DFT results

With HISS, we obtain for the NbNaK2Se4 (100) surface in I-42m (12.0 Å thick layer) a computed band gap of 2.79 eV.
Calculations on a neutral Ge antisite on the Rh site in RhRuBa2Ge2 in P-4m2 (cell size N_atoms = 24) with rev-vdW-DF2 yield a mean density of states in a window of roughly ±0.4 eV centred on EF of 0.671 states/eV per atom.
With r2SCAN meta-GGA, we obtain for an In-on-Sn substitution in SnGa2CdO6 in C2/c (1 in every 4 substituted) a lattice parameter a of 10.84 angstrom, a cell length b of 9.240 angstrom, a unit cell dimension c of 5.956 angstrom, a ⟨dNN⟩ (dopant site, 6-fold coordination) of 2.173 angstrom and a relative change in mean atomic volume of 0.267 %.
With SevenNet-l3i5 (machine-learned potential), we obtain for a neutral vacancy on the Si sublattice (site 3 of 5) in Ge5Si7 in P2 (supercell of 48 atoms, under germanium-rich conditions) an energy of formation of 1.93 eV.
With HSE06 hybrid DFT, we obtain for Cu3Pd13 in Amm2 a mean density of states in a window of roughly ±0.4 eV centred on EF of 0.926 states/eV per atom.
Calculations on an As-on-Si substitution in Mg3Si2 in P4/mbm (1 in every 16 substituted) with DFT (PBEsol) (remark: doubtful) yield a ΔE_sub of -0.55 eV.
Calculations on AlGeTe3 in Cmc2_1 with r2SCAN+rVV10 yield a heat of formation of -0.22 eV per atom.
Calculations on a two-dimensional structure of Sn4TiS8Se2 in C2/m (1-layer) with rev-vdW-DF2 (remark: doubtful: the gap is so narrow that the bands may be inverted) yield a directionally averaged hole effective mass (harmonic mean) of 0.280 mₑ.